compound  symmetry  method  result
orthorhombic CaPdAs  Pnma, orthorhombic  DFT-r2SCAN  calculated density 5.70 g cm⁻³
tetragonal CuAuGa  P42/mmc, tetragonal  DFT-r2SCAN  V_zz at the Cu nucleus -1.29 ×10²¹ V/m²; EFG asymmetry (Cu) 0.00; unsigned quadrupole coupling constant (QCC) of Cu 6.86 MHz; maximum copper nuclear quadrupole resonance (NQR) frequency 3.43 MHz; V_zz at the Ga nucleus 15.7 ×10²¹ V/m²; EFG asymmetry (Ga) 0.23
KEu(SO4)2·H2O  P21/c  DFT-r2SCAN  V_zz at the K nucleus 1.00 ×10²¹ V/m²; EFG asymmetry (K) 0.92; unsigned quadrupole coupling constant (QCC) of K 1.45 MHz; maximum potassium nuclear quadrupole resonance (NQR) frequency 0.822 MHz
orthorhombic La7Ru3  Pnma, orthorhombic  DFT-r2SCAN  elastic shear modulus 14.9 GPa; Young modulus 39.9 GPa; negative ratio of transverse to axial strain 0.33; calculated density 7.11 g cm⁻³; bulk modulus of elasticity 39.8 GPa; universal anisotropy index (5G_V/G_R + K_V/K_R − 6) 0.35